{"formula": "tetragonal Ba2ZnAl7", "sg": "P-4m2, No. 115", "xc": "PBEsol", "volume [Å³/atom]": 22.6}
{"formula": "Cr6PdPtN2", "sg": "Fm-3m", "case": "+2.25% shear strain between [001] and [110]", "xc": "SevenNet-l3i5 (machine-learned potential)", "remark": "without LO-TO splitting", "highest zone-center phonon frequency [cm-1]": 555}